compound  space group  system  functional  result
monoclinic GdPaRh₂  #11  -  DFT-r2SCAN  avg. Bader vol. (Gd) 18.5 Å³; avg. Bader vol. (Pa) 20.5 Å³; avg. Bader vol. (Rh) 23.7 Å³
rhombohedral La₂Pd₆SnB  #166  119Sn Mössbauer spectrum  DFT-r2SCAN  isomer shift at Sn nuclei (CaSnO₃ or SnO₂ standard) 1.55 mm/s; Sn quadrupole splitting 0.85 mm/s; zz component of the Sn electric-field-gradient tensor in its principal axis system -10.3 ×10²¹ V/m²; η_Q(Sn) 0.00
KGdBeSe3  Cmcm  -  r2SCAN+rVV10  atomic volume 26.1 Å^3/atom
rhombohedral Mn₃PtO₈  #166  -  DFT-HSE06  maximum absolute local magnetic moment on Mn (atomic-sphere integration) 2.74 μB
triclinic C₂₆H₂₄N₂O₁₀S₂Zn  #2  -  r2SCAN+rVV10  atomic volume 9.5 Å^3/atom
triclinic C₉H₁₂N₂O₆  #1  -  r2SCAN+rVV10  electron effective mass m* 11.00 mₑ
tetragonal Rb₂PuO₅  #123  -  DFT-r2SCAN  avg. Bader vol. (Rb) 26.3 Å³; avg. Bader vol. (Pu) 12.4 Å³; avg. Bader vol. (O) 17.0 Å³
Sc4Rh2PtZn  R-3m  -  DFT-r2SCAN  nearest-neighbour bond length d(Sc–Pt) 2.80 Å; nearest-neighbour bond length d(Sc–Rh) 2.80 Å; nearest-neighbour bond length d(Sc–Zn) 2.83 Å